Calculated properties

HSE06-D3(BJ)//r2SCAN+rVV10 gives the etch step *AlF + *NH + HF(g) + HF(g) → *AlF-F + *NH-H + HF(g) (HF splitting its H-F bond over AlF and NH, with a second HF as the proton's relay) on AlN(101̄0) with all outermost Al and N atoms singly capped by F and H respectively (in-plane cell area of 0.93 nm²) (remark: not checked against measurements) an E(slab with both reactants co-adsorbed) − E(slab) − ΣE(isolated molecules) of -0.92 eV, a reaction energy from separated reactants to separated products of 1.45 eV, a reaction energy E_rxn (separated reactants to separated products, best of the sites sampled) of 1.01 eV and a reaction energy ΔE_r (free reactants to adsorbed products, desorption excluded) of 0.93 eV.